Calculated properties

With HSE06, we obtain for PdZnZr4 in #123 a wavenumber of the lowest-lying optical phonon at the Brillouin zone centre (negative if imaginary) of 84.25 cm^-1.
With PET-MAD-S 1.6 (machine-learned potential), we obtain for Cu2Sr in #141 a wavenumber of the lowest-lying optical phonon at the Brillouin zone centre (negative if imaginary) of 90.68 cm^-1.
With MACE-MPA-0 (machine-learned potential), we obtain for Cu5Mg in #65 (lattice parameters set to MgNi5 values) a wavenumber of the lowest-lying optical phonon at the Brillouin zone centre (negative if imaginary) of 157.0 cm^-1.
With LDA, we obtain for AgCd2InS4 in #121 ((001) plane strained biaxially by -3%) a wavenumber of the lowest-lying optical phonon at the Brillouin zone centre (negative if imaginary) of 40.07 cm^-1.
Calculations on NbIrSn in F-43m with HSE06 yield a wavenumber of the lowest-lying optical phonon at the Brillouin zone centre (negative if imaginary) of 194.9 cm^-1.
With r2SCAN, we obtain for Cd4Se2Te3Zn in #160 a wavenumber of the lowest-lying optical phonon at the Brillouin zone centre (negative if imaginary) of 21.98 cm^-1.
With PBEsol, we obtain for LaAuO2 in R-3m (+1% biaxial strain in the (0001) plane) a wavenumber of the lowest-lying optical phonon at the Brillouin zone centre (negative if imaginary) of 81.78 cm^-1.
Calculations on CuPb2As3 in Cc (+3% biaxial strain in the (010) plane) with PET-MAD-S 1.6 (machine-learned potential) yield a wavenumber of the lowest-lying optical phonon at the Brillouin zone centre (negative if imaginary) of 39.00 cm^-1.
Calculations on AuC4Cs3N4 in #161 with r2SCAN yield a wavenumber of the lowest-lying optical phonon at the Brillouin zone centre (negative if imaginary) of 14.82 cm^-1, an average ε∞ of 2.570, a directionally averaged long-wavelength refractive index of 1.603 and a birefringence n∥ − n⊥ relative to the optic axis of -0.002.
With LDA, we obtain for Ag2BeS4Sn in #121 a wavenumber of the lowest-lying optical phonon at the Brillouin zone centre (negative if imaginary) of 53.44 cm^-1.
Calculations on Cu4Ti3 in #139 with MACE-MPA-0 (machine-learned potential) yield a wavenumber of the lowest-lying optical phonon at the Brillouin zone centre (negative if imaginary) of 107.1 cm^-1.
Calculations on Cd2BiSbO6 in R-3 with LDA yield a wavenumber of the lowest-lying optical phonon at the Brillouin zone centre (negative if imaginary) of 70.90 cm^-1.